Computed values

Task: estimate the r²SCAN result for a Zn atom (bonded to 3 O; to 5 O without the defect; 2.27 Å from the defect) at an O vacancy holding one H (charge +1; as H on metal; the missing O was bonded to 1 In and 2 Zn; nearest metals Zn at 1.8 Å, In at 2.2 Å, Zn at 2.3 Å, In at 2.8 Å and Ga at 3.1 Å) in InGaZnO4 (amorphous, quench rate = 270 K/ps) (remark: not checked against measurements; a learned potential made the glass; includes a lasting rearrangement of the glass; without the cell's charged background, about 0.2 eV higher per unit of positive charge; with the core hole its sign may differ).
Answer: initial-state Zn 1s binding-energy shift (relative to its element's mean in the defect-free film) 0.75 eV and initial-state Zn 1s binding-energy shift (relative to the same atom without the defect) 1.10 eV

Q: What does RPBE give for In at the Σ5 (210)[001] symmetric tilt grain boundary in bcc Mo (one solute atom per 0.89 nm²) (remark: only its sign in r2SCAN was checked against measurements)?
A: The Rice-Wang change in the work of separation per solute atom (negative if embrittling) (solute left where the cleavage finds it) is -1.11 eV.

Task: estimate the r²SCAN+rVV10//rev-vdW-DF2 result for AlH(N(CH3)3)/Ir(111) (remark: the same calculation in rev-vdW-DF2 missed its lab check; a bond is so stretched that an adsorbate may be little more than its pieces).
Answer: formation energy (against Al(s), CH4(g), NH3(g) and H2(g)) -1.16 eV

Task: estimate the HSE result for Sn on Te's site in rhombohedral Sb2Te3 (R-3m) (on the 6c site with 3 Sb neighbours at a mean 3.00 Å) (remark: a lower state may be missing; a further charge may be stable; this method missed its lab check).
Answer: highest stable charge 0.00 e and lowest stable charge -2 e

Q: What does r²SCAN give for an O atom (bonded to 1 In, 1 Ga and 2 Zn; 2.87 Å from the defect) at an O vacancy (charge +2; the missing O was bonded to 2 In, 1 Ga and 1 Zn; nearest metals Zn at 1.9 Å, Ga at 2.0 Å, In at 2.4 Å, In at 2.6 Å and Ga at 3.3 Å) in a-InGaZnO (In:Ga:Zn = 2:1:2) (remark: such values missed their lab check; a learned potential made the glass)?
A: The quadrupole coupling C_Q of ¹⁷O is -3.26 MHz and the field-gradient asymmetry η is 0.62.

Task: estimate the r²SCAN+rVV10 result for HCl-treated bixbyite In2O3(111) (bare before treatment, 1.7 HCl/nm² adsorbed) (1.78 nm² cell).
Answer: mean Bader charge (added Cl bonded to 2 In) -0.68 e and mean Cl-In bond length (added Cl bonded to 2 In) 2.712 Å

Task: estimate the PBEsol + defect scattering theory result for interstitial Cl in AlZr (Cmcm) (remark: not checked against measurements).
Answer: residual resistivity in the dilute limit (averaged over directions) 26.8 μΩ cm per at.%

Task: estimate the transition-state theory on optB88-vdW//r²SCAN+rVV10 result for pyridine adsorbed on bare tungsten(110) (1.13 nm² cell) (remark: not checked against measurements).
Answer: Arrhenius activation energy of molecular desorption (250 °C) 2.64 eV, log10 of the rate constant of molecular desorption in s⁻¹ (150 °C) -12.9, log10 of the rate constant of molecular desorption in s⁻¹ (250 °C) -6.9, log10 of the rate constant of molecular desorption in s⁻¹ (350 °C) -2.9 and log10 of the rate constant of molecular desorption in s⁻¹ (450 °C) 0.0

Q: What does r²SCAN+rVV10 give for a neutral Sn atom on Si's site in H-passivated Si(001)-(2×1) with +3.0% biaxial in-plane strain (2.51 nm² cell) (remark: this method missed its lab check)?
A: The segregation energy from the ninth atomic layer to the top atomic layer (negative if favourable) is -0.01 eV, the segregation energy from the ninth atomic layer to the second atomic layer (negative if favourable) is -0.19 eV, the segregation energy from the ninth atomic layer to the third atomic layer (between the dimer rows) (negative if favourable) is -0.33 eV, the segregation energy from the ninth atomic layer to the third atomic layer (under a dimer row) (negative if favourable) is 0.15 eV, the segregation energy from the ninth atomic layer to the fourth atomic layer (between the dimer rows) (negative if favourable) is -0.21 eV and the segregation energy from the ninth atomic layer to the fourth atomic layer (under a dimer row) (negative if favourable) is 0.18 eV.

Task: estimate the r²SCAN result for an O atom (bonded to 1 In, 1 Ga and 2 Zn; 3.15 Å from the defect) at interstitial H (charge -1; as a hydroxyl; nearest metals Zn at 2.4 Å, Zn at 2.5 Å, In at 2.5 Å, Zn at 2.5 Å and In at 2.9 Å) in a-InGaZnO (In:Ga:Zn = 5:1:6) (remark: such values missed their lab check; a learned potential made the glass; metals trap two of the electrons, and in HSE06 such forms are almost never as stable as charge +1; includes a lasting rearrangement of the glass).
Answer: quadrupole coupling C_Q of ¹⁷O -2.30 MHz and field-gradient asymmetry η 0.89

Q: What does r²SCAN + a Boltzmann size-effect model give for D022 Al3Hf (I4/mmm) ((101) top surface, current in that plane and perpendicular to [010], single crystal with fully diffuse surfaces, D022 structure) (remark: not checked against measurements; its bulk resistivity comes from a calculation that missed its lab check)?
A: The square-wire resistivity at 295 K (5 nm wide) is 41.6 μΩ cm, the square-wire resistivity at 295 K (10 nm wide) is 25.6 μΩ cm and the square-wire resistivity at 295 K (20 nm wide) is 17.5 μΩ cm.

Q: What does HSE give for a dangling bond on a Ga atom back-bonded to two Sb and one O, near the interface between Al2O3 and GaSb(001) terminated by Ga (0.0 Å into the GaSb from interface 1, the upper cation-terminated (001) face of GaSb against Al2O3) (remark: one site in one model; shallow levels aren't counted)?
A: The stable charge with the Fermi level at the VBM of GaSb is 1 e and the stable charge with the Fermi level at the CBM of GaSb is -1 e.

Q: What does rev-vdW-DF2 give for formation of cyclo[C(CC)CCC(CH)CHCH]* and H* from cyclo[C(CC)CCC(CH2)CHCH]* on the Ru(10-15) facet?
A: The C-H distance in the transition state (breaking bond) is 1.57 Å, the magnitude of the transition state's imaginary frequency (rigid slab) is 863 cm-1, the net Bader charge on the adsorbate in the transition state is -1.79 e and the zero-point correction to the forward barrier is -0.17 eV.

Task: estimate the r²SCAN result for a free-standing 1.11 nm thick (0001) film of MoP (P-6m2) (7 atomic layers, both faces Mo-terminated, with 5.5 O atoms/nm² adsorbed in an ordered layer on the top face).
Answer: height of O above the film's highest atom 1.07 Å and shortest distance from adsorbed O to Mo 2.01 Å

Q: What does ωB97M-V/SMD//B3LYP-D4 give for the transition state in the aqueous cleavage of the Ge-H bond of GeH(SiH3)2-H (a cluster model of SiGe) by HF2⁻ (3 further explicit waters, etchant at 1 mol/L, direct path with no adduct; at this point: 2 Ge-F bonds form, Ge-H breaks and H transfer)?
A: The Ge-H Wiberg bond order (bond to the leaving group) is 0.34, the intrinsic atomic orbital charge on the central Ge is 0.36 e and the intrinsic atomic orbital charge on the leaving H is -0.24 e.

Task: estimate the rev-vdW-DF2 result for the reaction NH3* + Br* → NH2* + HBr* on Al-terminated γ-TiAl(110).
Answer: N-H distance in the transition state (breaking bond) 1.71 Å, H-Br distance in the transition state (forming bond) 1.54 Å, magnitude of the transition state's imaginary frequency (rigid slab) 329 cm-1, net Bader charge on the adsorbate in the transition state -0.87 e and zero-point correction to the forward barrier -0.17 eV